Computed values

1. Hf$_2$TiRu [P4/mmm, #123], biaxially strained by -1.5% in the (001) plane: MACE-MPA-0 (machine-learned potential) total energy per atom referenced to zero strain 5.774 meV/atom, half-trace of the in-plane stress tensor (compression negative) -3.387 GPa
2. PbSnSeTe [P4mm, #99], uniaxially strained by -3% along [001]: PET-MAD-S 1.6 (machine-learned potential) total energy per atom referenced to zero strain 8.365 meV/atom, uniaxial stress (+ tensile, − compressive) -2.573 GPa
3. Mn$_6$Fe$_3$Co$_2$Ni [Cm, #8], (001)-plane biaxial strain: +1.5%, cell clamped out of plane: MEAM (force field) total energy per atom referenced to zero strain 5.795 meV/atom, half-trace of the in-plane stress tensor (compression negative) 5.039 GPa
4. Ag$_5$Cu$_3$ [Amm2, #38], uniaxially strained by +0.8% along [010]: r2SCAN (remark: doubtful) total energy per atom referenced to zero strain 0.274 meV/atom
5. Y$_2$Ni$_4$AlGe$_3$ [P$\bar{4}$m2, #115], uniaxially strained by -3% along [100]: SevenNet-0 (machine-learned potential) total energy per atom referenced to zero strain 3.245 meV/atom, uniaxial stress (+ tensile, − compressive) -2.097 GPa
6. pyrite-type SiN$_2$, biaxially strained by +1.2% in the (001) plane: GFN1-xTB (tight binding) total energy per atom referenced to zero strain 4.951 meV/atom, half-trace of the in-plane stress tensor (compression negative) 8.343 GPa
7. W$_2$MoS$_2$Se$_2$Te$_2$ [P3m1, #156], biaxially strained by +1.5% in the (0001) plane: rev-vdW-DF2 total energy per atom referenced to zero strain 6.118 meV/atom, half-trace of the in-plane stress tensor (compression negative) 3.023 GPa
8. B$_6$NP$_5$ [Pmm2, #25], biaxially strained by +1.5% in the (001) plane: PET-MAD-S 1.6 (machine-learned potential) total energy per atom referenced to zero strain 5.902 meV/atom, half-trace of the in-plane stress tensor (compression negative) 5.769 GPa
9. IrGe$_4$ [P3$_1$21, #152], biaxially strained by -3% in the (0001) plane: PET-OMat-S (machine-learned potential) total energy per atom referenced to zero strain 23.52 meV/atom, half-trace of the in-plane stress tensor (compression negative) -7.212 GPa
10. MgCd$_3$Zn$_2$Se$_6$ [Cm, #8], biaxially strained by -1.5% in the (001) plane: PET-OMat-S (machine-learned potential) total energy per atom referenced to zero strain 2.721 meV/atom, half-trace of the in-plane stress tensor (compression negative) -1.069 GPa
11. Ni3P [I-4], -1.2% uniaxial strain along [001]: MACE-MPA-0 (machine-learned potential) total energy per atom referenced to zero strain 0.759 meV/atom, uniaxial stress (+ tensile, − compressive) -1.869 GPa
12. Ba$_3$SSe$_2$ [Immm, #71], +1.5% shear deformation between [001] and [100]: PET-OMAD-S (machine-learned potential) total energy per atom referenced to zero strain 0.912 meV/atom, shear stress 0.578 GPa
13. ordered In$_{0.25}$Sc$_{0.75}$N [R3m, #160], biaxially strained by +3.6% in the (0001) plane: PBEsol (remark: doubtful: two programs disagree under PBEsol) total energy per atom referenced to zero strain 28.60 meV/atom
14. ordered LaPtSi$_{0.5}$Ge$_{1.5}$ [Amm2, #38], uniaxially strained by +1.5% along [001]: PBEsol (remark: doubtful) total energy per atom referenced to zero strain 1.684 meV/atom
15. chromium disilicide (CrSi$_2$) [Fddd, #70], +3.38% shear deformation between [010] and [100]: LDA total energy per atom referenced to zero strain 7.170 meV/atom, shear stress 5.965 GPa
16. ordered Ga$_{0.2}$In$_{0.8}$As$_{0.4}$Sb$_{0.6}$ [I$\bar{4}$m2, #119], under uniaxial strain of +3% in the [100] direction, other dimensions fixed: MACE-MPA-0 (machine-learned potential) total energy per atom referenced to zero strain 6.946 meV/atom, uniaxial stress (+ tensile, − compressive) 2.253 GPa
17. Bi$_2$TeO$_6$ [Cmce, #64], uniaxially strained by +1% along [010]: PBEsol total energy per atom referenced to zero strain 0.325 meV/atom, uniaxial stress (+ tensile, − compressive) 1.086 GPa
18. indium germanate (In$_2$Ge$_2$O$_7$) [Fd$\bar{3}$m, #227], uniaxially strained by -1.2% along [110]: PBEsol total energy per atom referenced to zero strain 1.112 meV/atom, uniaxial stress (+ tensile, − compressive) -2.646 GPa
19. Fe$_5$BGe$_2$ [I4/mcm, #140], biaxially strained by +2% in the (100) plane: PBEsol (remark: doubtful) total energy per atom referenced to zero strain 7.461 meV/atom
20. W$_5$Ge$_3$ [I4/mcm, #140], +1.5% shear deformation between [100] and [001]: CHGNet 0.3.0 (machine-learned potential) total energy per atom referenced to zero strain 0.286 meV/atom, shear stress 0.435 GPa
21. AuBiTe [C2/c, #15], biaxially strained by +2.4% in the (001) plane: r²SCAN+D3(BJ)-ATM total energy per atom referenced to zero strain 7.960 meV/atom, half-trace of the in-plane stress tensor (compression negative) 1.718 GPa
22. TiCo$_5$ [Cm, #8], biaxially strained by +0.75% in the (010) plane: MACE-MPA-0 (machine-learned potential) total energy per atom referenced to zero strain 1.027 meV/atom, half-trace of the in-plane stress tensor (compression negative) 1.938 GPa
23. PtAgF$_6$ [R$\bar{3}$, #148], uniaxially strained by +3% along [1$\bar{1}$00]: PET-MAD-S 1.6 (machine-learned potential) total energy per atom referenced to zero strain -0.089 meV/atom, uniaxial stress (+ tensile, − compressive) 0.338 GPa
24. antiperovskite Ba3SnO [Pm-3m], +1.5% uniaxial strain along [001]: PBEsol total energy per atom referenced to zero strain 1.292 meV/atom, uniaxial stress (+ tensile, − compressive) 0.951 GPa